compound	symmetry	functional	net moment [μB/atom]
Se$_{10}$Sn$_{3}$V$_{2}$	#12	HSEsol	0.19